DFT results

monoclinic LaYAl₂ [P2₁/m, #11] was studied in r2SCAN, where its density equals 4.24 g/cm³, its energy above competing phases equals 58 meV/atom, its cohesive energy equals 4.22 eV/atom and its states at Fermi level equals 0.74 per eV per atom.